Calculated properties

Formula & Space group & Method & Result \\
\hline
V2O4(OH) & C2/m, monoclinic & r2SCAN+U & nearest neighbours (O–H) 0.98 Å; nearest neighbours (V–O) 1.60 Å \\
Zr-Ti-Nb compound ZrTi2Nb & P4/mmm, tetragonal & r²SCAN & nearest neighbours (Ti–Nb) 2.82 Å; nearest neighbours (Zr–Ti) 3.04 Å \\
Ni3GeS4 & C2 & r²SCAN & nearest neighbours (Ni–S) 2.19 Å; nearest neighbours (Ge–S) 2.27 Å \\
sodium magnesium rhodium fluoride (Na2MgRhF8) & Cmmm, orthorhombic & r²SCAN & nearest neighbours (Mg–F) 1.87 Å; nearest neighbours (Rh–F) 1.89 Å; nearest neighbours (Na–F) 2.17 Å \\